Simulation summary

Within rev-vdW-DF2, the band of the antisymmetric Mo-O stretch of O bonded to Mo (one mode per cell) at the reacting site after the step Si-H* + MoO2Cl2 → Si-MoO2Cl* + HCl on fully H-covered Si(110) surface (one terminal H per first-layer Si) (simulation cell of 1.3 nm²) (remark: not checked against measurements; the product may have lower forms) is found to have an infrared intensity (per cell, field normal to the surface) of 2.1 km/mol. Within PBEsol, the band of the symmetric C-H stretch of CH3 bonded to N (4 modes per cell) at the reacting site after the step O-H* + SiMe2(NMe2)2 → O-SiMe(NMe2)2* + CH4 on (101)-oriented alpha-cristobalite SiO2 with 4.9 Q3 Si-OH surface sites per nm² (simulation cell of 1.6 nm²) (remark: not checked against measurements; the product may have lower forms; rough, from few k-points) is found to have an infrared intensity (per cell, summed over both in-plane directions) of 150 km/mol.